Calculated properties

LiH2SI (space group Pmma, orthorhombic) by r²SCAN shifted to the HSE06 gap + SOC -> refractive index at long wavelengths 1.90, electronic permittivity 3.60, refractive index at 589 nm 1.95, birefringence at long wavelengths 0.192, birefringence at 589 nm 0.222, Abbe number 24
RbAgSe3 (space group C2/c) by r²SCAN+rVV10 shifted to the HSE06 gap -> refractive index at long wavelengths 2.80, electronic permittivity 7.83, refractive index at 589 nm 3.32, birefringence at long wavelengths 1.050, birefringence at 589 nm 1.880, onset of direct absorption at 1 per μm 1.71 eV